First-principles data

## half-Heusler ZrPdPb in F-43m
hybrid DFT (HSE06) results
calculated band-gap energy: 0.52 eV

## tetragonal LiMn₄GaAs₄ in I-42m
hybrid DFT (HSE06) results
calculated band-gap energy: 1.27 eV

## cubic RbTlTeBr₆ in F-43m, start: HSE06
GW (G0W0@HSE06) results
calculated band-gap energy: 3.25 eV

## orthorhombic Re₂Ni₂BeSi in Cmcm
DFT (r2SCAN) results
calculated band-gap energy: 0.00 eV